Within r2SCAN+rVV10, rhombohedral Ca₃SnTe₄ (space group R-3m) (elements: Ca and Sn) is found to have a lowest E_f(Ca_Sn + Sn_Ca) of -0.12 eV.